rev-vdW-DF2 gives ordered Mg1.5Cd1.5Pt2Au in #139 (remark: doubtful: it includes the strain energy of another functional's geometry) an enthalpy of formation of -0.52 eV/atom.
SOGGA predicts that TiCuAl in #74 has an enthalpy of formation of -0.32 eV/atom.
vdW-DF3-opt1 gives LaNbS4 in #15 (remark: doubtful: it includes the strain energy of another functional's geometry) an enthalpy of formation of -1.55 eV/atom.
LDA predicts that Ga2SeTe2 in Imm2 has an enthalpy of formation of -0.37 eV/atom.
MS0 gives AgInS2 in #31 an enthalpy of formation of -0.37 eV/atom.
PBEsol gives Zr6Ti4CuAg in #139 an enthalpy of formation of -0.01 eV/atom.
PET-OMat-S (machine-learned potential) gives ordered LaSc2In1.5Ga1.5 in #139 an enthalpy of formation of -0.49 eV/atom.
r2SCAN predicts that chalcopyrite CuGaTe2 in #122 has an enthalpy of formation of -0.35 eV/atom. Measurements on CuGaTe2 (I-42d) find a formation enthalpy of -168.2 kJ/mol.
r2SCAN gives MgZrRuAg in P4mm an enthalpy of formation of -0.28 eV/atom.
LDA gives ordered Ba0.5Sr0.5I0.5Cl1.5 in #160 (remark: doubtful: it includes the strain energy of another functional's geometry) an enthalpy of formation of -2.55 eV/atom.
HSE06 predicts that La2CdSi in Pmmm has an enthalpy of formation of -0.51 eV/atom.
PBEsol gives Zr3Ta6BC2 in C2/m an enthalpy of formation of -0.36 eV/atom.
revTPSS predicts that Cr3Si-type V3As has an enthalpy of formation of -0.54 eV/atom.
rSCAN predicts that Ru6GeSi2 in #174 has an enthalpy of formation of -0.21 eV/atom.
PBEsol gives FeIn in #191 an enthalpy of formation of 0.10 eV/atom.
PBEsol predicts that Na2TeO4 in #139 (remark: doubtful: two programs disagree under PBEsol) has an enthalpy of formation of -1.30 eV/atom. Experimentally, Na2TeO4 (phase not stated) has a formation enthalpy of -313 kcal/mol (298 K).